First-principles data

compound & system & functional & remark & energy change on moving Y from the middle of the film to this layer (negative if favorable) [eV per Y] \\
\hline
isolated slab with 6 metal-atom layers built from bulk ferroelectric Pca21 HfO$_2$ in the (111) orientation & polar axis c, OH⁻ and H⁺ added on the positive and negative faces (1 × each), co-doped 2 Y for Hf and 1 O vacancy per 45 Å² cell, dopants in the negative face's top cation layer & one-shot HSE06 on r2SCAN+rVV10 orbitals and geometries & the same calculation in r2SCAN+rVV10 missed its lab check; includes a lasting rearrangement of the host & -0.785 \\
free-standing (101)-oriented anatase TiO$_2$ film (I41/amd, 6 cation layers thick) & 2×1 in-plane supercell, bare slab, 2 Y replacing Ti plus 1 O vacancy in a 39 Å² cell, dopants in the topmost cation layer & LDA on r2SCAN+rVV10 geometries & the same calculation in r2SCAN+rVV10 missed its lab check & -0.405 \\